Simulation summary

Q: What does HSE06 on r2SCAN geometries give for an In atom (bonded to 6 O at 2.10 to 2.25 Å) in non-crystalline InGaZnO4 formed by cooling at 3 kelvin per picosecond (pristine structure from quench run 3) (remark: such values missed their lab check, which had only other elements; a learned potential made the glass)?
A: The quadrupole coupling C_Q of ¹¹⁵In is -212 MHz.